Computed values

When tetragonal CsSrBi in P4/nmm is calculated with r2SCAN meta-GGA, the computed minimum vertical band gap is 1.296 eV. We ran DFT-LDA on C2Cl4N3P in Cmcm and found that its computed minimum vertical band gap is 3.424 eV.